Calculated properties

We ran r2SCAN+rVV10 on hydrogen incorporated on the sulfur sublattice in tungstenite (tungsten disulfide) (P6_3/mmc, No. 194) (remark: this charge state isn't settled) and found that its hydrogen Bader net charge at a total defect charge of -1 is -0.38 e.

We ran DFT (r2SCAN) on hydrogen in an interstitial position in cubic yttrium oxide (Ia-3, No. 206) and found that its hydrogen Bader net charge at a total defect charge of +1 is 0.57 e and its hydrogen Bader net charge at a total defect charge of -1 is -0.68 e.

We ran DFT (PBEsol) on interstitial H in a TiN(001)/a-SiO2/TiN(001) stack with an excess of 1.7 O per nm² (depth in electrode 3.2 Å (from interface 1), sheet density 8.6×10¹³ cm⁻²) (remark: one site in one model) and found that its net Bader charge of the H atom is -0.34 e.

We ran DFT (r2SCAN) on hydrogen in an interstitial position in B-tantalum pentoxide and found that its hydrogen Bader net charge at a total defect charge of +1 is 0.64 e and its hydrogen Bader net charge at a total defect charge of -1 is -0.37 e.

When hydrogen incorporated on the oxygen sublattice in cubic dysprosium oxide is calculated with DFT (r2SCAN) (remark: this charge state isn't settled; may be far off, from a poor partition), the hydrogen Bader net charge at a total defect charge of +1 is -0.70 e and the hydrogen Bader net charge at a total defect charge of -1 is -0.68 e.

We ran DFT (r2SCAN) on hydrogen incorporated on the nitrogen sublattice in monoclinic Al7BN8 (Cm, No. 8) (ordered alloy structure, 2a position with a local environment of 1 B and 3 Al, site–neighbour distances averaging 1.83 Å) (remark: may be far off, from a poor partition) and found that its hydrogen Bader net charge at a total defect charge of +2 is -0.88 e, its hydrogen Bader net charge at a total defect charge of 0 is -0.77 e, its hydrogen Bader net charge at a total defect charge of -1 is -0.76 e and its hydrogen Bader net charge at a total defect charge of -2 is -0.76 e.

When hydrogen in an interstitial position in α-tellurium dioxide is calculated with DFT (r2SCAN), the hydrogen Bader net charge at a total defect charge of +1 is 0.59 e and the hydrogen Bader net charge at a total defect charge of -1 is 0.50 e.

When hydrogen incorporated on the oxygen sublattice in beta-gallium oxide (Wyckoff letter i, multiplicity 4, bonded to 3 Ga, mean bond length 1.87 Å) is calculated with DFT (r2SCAN), the hydrogen Bader net charge at a total defect charge of +1 is -0.48 e and the hydrogen Bader net charge at a total defect charge of -1 is -0.43 e.